{"formula": "KVN2", "sg": "Fd-3m, cubic", "xc": "HSE03", "remark": "without LO-TO splitting", "ω_max(Γ) [cm⁻¹]": 1131}
{"formula": "FeCo4Al5", "sg": "P4/mmm, tetragonal", "xc": "PET-OMat-S (machine-learned potential)", "remark": "without LO-TO splitting", "ω_max(Γ) [cm⁻¹]": 399}
{"formula": "LaAlTa2O8", "sg": "I-4, tetragonal", "xc": "SevenNet-l3i5 (machine-learned potential)", "remark": "without LO-TO splitting", "ω_max(Γ) [cm⁻¹]": 813}
{"formula": "ZnGaSnBi3", "sg": "Imm2", "xc": "GGA-PBEsol", "remark": "without LO-TO splitting", "ω_max(Γ) [cm⁻¹]": 175}
{"formula": "V2Ru", "sg": "P-3m1, trigonal", "xc": "SOGGA11", "remark": "without LO-TO splitting", "ω_max(Γ) [cm⁻¹]": 285}
{"formula": "WV2Ge2Si4", "sg": "C2/m, monoclinic", "xc": "PET-MAD-S 1.6 (machine-learned potential)", "remark": "without LO-TO splitting", "ω_max(Γ) [cm⁻¹]": 423}
{"formula": "Mn2Zr2CGe2", "sg": "I4/mmm, tetragonal", "xc": "SevenNet-l3i5 (machine-learned potential)", "remark": "without LO-TO splitting", "ω_max(Γ) [cm⁻¹]": 525}
{"formula": "BaAg2PbSSe3", "sg": "Cm, monoclinic", "xc": "MACE-MPA-0 (machine-learned potential)", "remark": "without LO-TO splitting", "ω_max(Γ) [cm⁻¹]": 219}
{"formula": "Nb2WSi3C6", "sg": "P3m1, trigonal", "xc": "PET-OMat-S (machine-learned potential)", "remark": "without LO-TO splitting", "ω_max(Γ) [cm⁻¹]": 763}
{"formula": "Ca2PtAu", "sg": "Amm2", "case": "+2.4% uniaxial strain along [100], other dimensions held", "xc": "CHGNet 0.3.0 (machine-learned potential)", "remark": "without LO-TO splitting", "ω_max(Γ) [cm⁻¹]": 154}
{"formula": "C7H5F2NO", "sg": "P2_1, monoclinic", "xc": "r2SCAN+D3(BJ)", "remark": "without LO-TO splitting", "ω_max(Γ) [cm⁻¹]": 3324}
{"formula": "TaZrW2C3", "sg": "R3m, rhombohedral", "xc": "PET-OMat-S (machine-learned potential)", "remark": "without LO-TO splitting", "ω_max(Γ) [cm⁻¹]": 655}
{"formula": "Hf2Al2C", "sg": "R-3m, rhombohedral", "xc": "GGA-PBEsol", "remark": "without LO-TO splitting", "ω_max(Γ) [cm⁻¹]": 626}
{"formula": "Pd2CoIn", "sg": "P4/mmm", "xc": "HSE", "remark": "without LO-TO splitting", "ω_max(Γ) [cm⁻¹]": 202}
{"formula": "MgCu2-type YNi2", "xc": "GGA-PBEsol", "remark": "without LO-TO splitting", "ω_max(Γ) [cm⁻¹]": 264}
{"formula": "ordered AlP0.5As0.5", "sg": "Pmn2_1, orthorhombic", "xc": "GGA-PBEsol", "remark": "without LO-TO splitting", "ω_max(Γ) [cm⁻¹]": 440}
{"formula": "C17H22B10", "sg": "P-1, triclinic", "case": "at p = 1 GPa", "xc": "rVV10", "remark": "without LO-TO splitting", "ω_max(Γ) [cm⁻¹]": 3159}
{"formula": "Be3MoN3", "sg": "Cmcm, orthorhombic", "xc": "PET-OMat-S (machine-learned potential)", "remark": "without LO-TO splitting", "ω_max(Γ) [cm⁻¹]": 1119}
{"formula": "MnPtNi2", "sg": "P4/mmm, tetragonal", "xc": "r²SCAN", "remark": "without LO-TO splitting", "ω_max(Γ) [cm⁻¹]": 262}
{"formula": "SnGe2SSe2", "sg": "P3m1, trigonal", "xc": "GGA-PBEsol", "remark": "without LO-TO splitting", "ω_max(Γ) [cm⁻¹]": 240}
{"formula": "Pb2H3Br", "sg": "P-3m1, trigonal", "xc": "r²SCAN", "remark": "without LO-TO splitting", "ω_max(Γ) [cm⁻¹]": 876}
{"formula": "HfNF", "sg": "R-3m, rhombohedral", "xc": "SevenNet-0 (machine-learned potential)", "remark": "without LO-TO splitting", "ω_max(Γ) [cm⁻¹]": 568}
{"formula": "Pb5Bi2O2", "sg": "P4/mmm, tetragonal", "xc": "SevenNet-0 (machine-learned potential)", "remark": "doubtful: it relaxed to a cell whose proportions differ from the given one's by over 8%; without LO-TO splitting", "ω_max(Γ) [cm⁻¹]": 269}
{"formula": "ordered In0.4Ga0.6P", "sg": "Imm2, orthorhombic", "xc": "MACE-MPA-0 (machine-learned potential)", "remark": "without LO-TO splitting", "ω_max(Γ) [cm⁻¹]": 349}
{"formula": "WMoS3Se", "case": "two-dimensional crystal", "xc": "GFN1-xTB (tight binding)", "remark": "without LO-TO splitting", "ω_max(Γ) [cm⁻¹]": 419}
{"formula": "SrCaV2O7", "sg": "C2, monoclinic", "xc": "PET-OMAD-S (machine-learned potential)", "remark": "without LO-TO splitting", "ω_max(Γ) [cm⁻¹]": 898}
{"formula": "GdNiAl4Ge2", "sg": "R-3m, rhombohedral", "xc": "MACE-MPA-0 (machine-learned potential)", "remark": "without LO-TO splitting", "ω_max(Γ) [cm⁻¹]": 296}
{"formula": "FeAu5", "sg": "C2/m, monoclinic", "xc": "PET-OMat-S (machine-learned potential)", "remark": "without LO-TO splitting", "ω_max(Γ) [cm⁻¹]": 181}
{"formula": "Sc4AuCu2Ga", "sg": "R-3m, rhombohedral", "xc": "MACE-MPA-0 (machine-learned potential)", "remark": "without LO-TO splitting", "ω_max(Γ) [cm⁻¹]": 184}
{"formula": "La3CuTiS7", "sg": "P6_3, hexagonal", "xc": "GGA-PBEsol", "remark": "without LO-TO splitting", "ω_max(Γ) [cm⁻¹]": 452}
{"formula": "Ba2MnN3", "sg": "P-1, triclinic", "xc": "PET-OMat-S (machine-learned potential)", "remark": "without LO-TO splitting", "ω_max(Γ) [cm⁻¹]": 746}
{"formula": "Sc2CI2", "sg": "R-3m, rhombohedral", "case": "initialized in the C2/m phase", "xc": "rev-vdW-DF2", "remark": "without LO-TO splitting", "ω_max(Γ) [cm⁻¹]": 492}